First-principles data

formula  symmetry  case  functional  remark  result
TiCu5  F-43m  neutral point defect Ti_Cu (16-fold site), 24 atoms/cell  r2SCAN meta-GGA  -  mean outward shift of the defect site's first shell of neighbours 0.010 Å; largest shift of a host atom 0.045 Å
Ti2WCo9  R3m  neutral point defect Ti_Co (site 1 of 3), 36 atoms/cell  r2SCAN meta-GGA  -  mean outward shift of the defect site's first shell of neighbours 0.058 Å; largest shift of a host atom 0.168 Å
CdZnSSe  Pm  neutral point defect V_S (site 4 of 4), 32 atoms/cell  HSE06 hybrid DFT  -  mean outward shift of the defect site's first shell of neighbours -0.191 Å; largest shift of a host atom 0.531 Å
BiNbO4  I4_1/a  neutral point defect Nb_Bi, 24 atoms/cell  r2SCAN meta-GGA  -  mean outward shift of the defect site's first shell of neighbours -0.125 Å; largest shift of a host atom 0.155 Å
Ac2MnO2Se2  P-1  neutral point defect V_Ac, 28 atoms/cell  HSE06 hybrid DFT  -  mean outward shift of the defect site's first shell of neighbours 0.265 Å; largest shift of a host atom 0.402 Å
BaAu2AlSn  P4/nmm  neutral point defect V_Al, 30 atoms/cell  r2SCAN meta-GGA  -  mean outward shift of the defect site's first shell of neighbours -0.062 Å; largest shift of a host atom 0.592 Å
Rb2HfClBr5  I4mm  neutral point defect V_Rb, 36 atoms/cell  r2SCAN meta-GGA  doubtful: the cell's symmetry or starting geometry may have kept it from a lower structure  mean outward shift of the defect site's first shell of neighbours 0.065 Å; largest shift of a host atom 0.169 Å
Zr3Ta5C8  C2/m  neutral point defect V_Ta (site 3 of 3), 48 atoms/cell  r2SCAN meta-GGA  -  mean outward shift of the defect site's first shell of neighbours 0.110 Å; largest shift of a host atom 0.113 Å
Sc6Rh5Ge  Immm  neutral point defect V_Rh (site 1 of 3), 24 atoms/cell  r2SCAN meta-GGA  -  mean outward shift of the defect site's first shell of neighbours -0.025 Å; largest shift of a host atom 0.096 Å
CrPt2Al  P4/mmm  neutral point defect Cr_Al, 32 atoms/cell  r2SCAN meta-GGA  -  mean outward shift of the defect site's first shell of neighbours 0.013 Å; largest shift of a host atom 0.018 Å
Fe9Pt2Ni  P4/mmm  neutral point defect V_Fe (site 1 of 4), 48 atoms/cell  DFT (PBEsol)  -  mean outward shift of the defect site's first shell of neighbours -0.055 Å; largest shift of a host atom 0.158 Å
Ga6AlN7  Cm  neutral point defect V_Ga (site 3 of 6), 28 atoms/cell  r2SCAN meta-GGA  -  mean outward shift of the defect site's first shell of neighbours 0.188 Å; largest shift of a host atom 0.215 Å
YV2Pd9  P4/mmm  neutral Y-on-V antisite, 24-atom cell  DFT (PBEsol)  doubtful: the cell, or its vacuum, may be too small for this result  mean outward shift of the defect site's first shell of neighbours 0.069 Å
Zr6N2O  Pnnm  neutral N vacancy, 36-atom cell  r2SCAN meta-GGA  -  mean outward shift of the defect site's first shell of neighbours 0.072 Å; largest shift of a host atom 0.087 Å
Y2MnIr4Si3  P-4m2  neutral point defect V_Y, 30 atoms/cell  r2SCAN meta-GGA  not the ground state  mean outward shift of the defect site's first shell of neighbours -0.015 Å; largest shift of a host atom 0.151 Å
Ru2Cl5I  Amm2  neutral point defect V_Cl (site 2 of 3), 32 atoms/cell  r²SCAN+D3(BJ)  -  mean outward shift of the defect site's first shell of neighbours 0.080 Å; largest shift of a host atom 0.135 Å
Zr5BSn3  P63/mcm  neutral Sn vacancy, 36-atom cell  r2SCAN meta-GGA  -  mean outward shift of the defect site's first shell of neighbours -0.026 Å; largest shift of a host atom 0.120 Å
RbGeBr2I  P21/m  neutral Rb vacancy, 30-atom cell  HSE06 hybrid DFT  -  mean outward shift of the defect site's first shell of neighbours 0.014 Å; largest shift of a host atom 0.822 Å
Y2HfRh2  P4/mbm  neutral point defect V_Rh, 30 atoms/cell  r2SCAN meta-GGA  -  mean outward shift of the defect site's first shell of neighbours 0.037 Å; largest shift of a host atom 0.213 Å
TaMo4  I4/mmm  neutral point defect Mo_Ta, 25 atoms/cell  r2SCAN meta-GGA  -  mean outward shift of the defect site's first shell of neighbours -0.020 Å; largest shift of a host atom 0.020 Å
Al2NP  P3m1  neutral point defect V_N (site 2 of 2), 32 atoms/cell  r2SCAN meta-GGA  -  mean outward shift of the defect site's first shell of neighbours -0.008 Å; largest shift of a host atom 0.378 Å
CaCo5Zn7  C2  neutral point defect V_Co (next to 3 Co and 7 Zn), 26 atoms/cell  r2SCAN meta-GGA  -  mean outward shift of the defect site's first shell of neighbours -0.001 Å; largest shift of a host atom 0.089 Å
InScO3  R3m  neutral O vacancy (site 1 of 3), 35-atom cell  r2SCAN meta-GGA  -  mean outward shift of the defect site's first shell of neighbours -0.015 Å; largest shift of a host atom 0.033 Å
PtNi5GeSi5  Pm  neutral point defect V_Ni (site 1 of 5), 24 atoms/cell  r2SCAN meta-GGA  -  mean outward shift of the defect site's first shell of neighbours -0.062 Å; largest shift of a host atom 0.107 Å